Compound & Space group & System & experiment & Method & Remark & Result \\
\hline
Mo2ZrO8 & P-3m1 & ε = +2% along [1-100], all other strain components zero & - & vdW-DF-C09 & doubtful & hole mass (harmonic mean over directions) 4.401 m_e \\
PdPt2NiGe2 & P3m1 & at 3 GPa & - & DFT (LDA) & - & density of states within about 0.2 eV of the Fermi level 0.386 states/eV per atom \\
GaB3NPAs2 & Cm & - & - & GFN1-xTB (tight binding) & without LO-TO splitting & highest zone-center phonon 743 cm⁻¹ \\
Fe5CrSi2 & I4/mmm & - & - & DFT-PBEsol & doubtful & volume 10.4 Å³ per atom \\
Ni5CoFe4Mn2 & Pmm2 & - & - & DFT-r2SCAN & - & magnetic moment 1.89 μB per atom \\
CaO2 & Fm-3m & - & CaO2 (I4/mmm): formation enthalpy -652.7 kJ/mol, or -2.255 eV/atom (298 K) & DFT-PBEsol & doubtful: a missing or small moment may come from starting with too little spin, or none & formation energy -1.30 eV per atom \\
Ni7Co2Mn3 & Pmmm & [100] axis strained uniaxially by -1.5% & - & PET-OMat-S (machine-learned potential) & - & volume 11.2 Å³ per atom \\
YInF6 & R-3 & - & - & DFT-PBEsol & doubtful & hole mass (harmonic mean over directions) 4.299 m_e \\
GeSiC3 & Imm2 & - & - & GFN1-xTB (tight binding) & - & density of states within about 0.2 eV of the Fermi level 0.066 states/eV per atom \\
CoCa2O3 & Immm & same cell size and shape as Ca2MnO3 & - & DFT-PBEsol & - & mean distance to the nearest neighbour 2.240 Å; mean distance from the Co site to its 6 nearest neighbours 2.244 Å \\
Pt5Pd4Co4 & I4/m & - & - & DFT-PBEsol & - & density of states within about 0.4 eV of the Fermi level 1.158 states/eV per atom; spin polarisation near the Fermi level -45.51 %; largest spin moment on one atom 1.969 μB \\
C4H20Cl6Ir2O6 & P-1 & [100] axis strained uniaxially by +1.5% & - & HSE12 & - & calculated band gap 4.27 eV \\
In2AlPdRh2Zr3 & Amm2 & -2% equibiaxial strain in (001) & - & PET-OMAD-S (machine-learned potential) & - & volume 17.8 Å³ per atom \\
U2Hf & P6/mmm & - & - & PET-OMat-S (machine-learned potential) & without LO-TO splitting & highest zone-center phonon 134 cm⁻¹ \\
MgBa2SO6 & Fm-3m & same cell size and shape as Sr2MgSO6 & - & DFT-PBEsol & - & static dielectric constant 12.6 \\
TiRu4W3 & I4/mmm & - & - & AM05 & - & density of states within about 0.2 eV of the Fermi level 0.841 states/eV per atom \\
HfS3 & P21/m & - & - & rev-vdW-DF2 & - & volume 20.4 Å³ per atom \\
Ni4VS4 & I-42m & same cell size and shape as HfNi4S4 & - & DFT-r2SCAN & - & density of states within about 0.2 eV of the Fermi level 1.144 states/eV per atom \\
Co4MnTi & F-43m & +3% equibiaxial strain in (001) & - & DFT (LDA) & - & volume 11.6 Å³ per atom \\
Mo3Se4 & R-3m & - & Mo3Se4 (Chevrel phase, R-3): band gap 0 eV (a metal, no gap) & DFT-HSE06 & not the ground state & calculated band gap 0.00 eV \\
ZnSnPbSe3 & I4mm & under 2 GPa pressure & - & DFT-HSE06 & doubtful: the average over energy may be far from the value at the Fermi level itself, and can even change the other way & density of states within about 0.2 eV of the Fermi level 0.064 states/eV per atom \\
ZnHg3S2Se2 & Cmm2 & [100] axis strained uniaxially by -2% & - & DFT-HSE06 & - & calculated band gap 0.61 eV \\
Co4Y2SiGe & Amm2 & AFM, alternating (100) planes & - & DFT-PBEsol & - & magnetic moment 0.05 μB per atom \\
C14H10As4 & P-1 & - & - & rVV10 & - & lowest optical phonon at the zone centre (negative if imaginary) 50.67 cm⁻¹ \\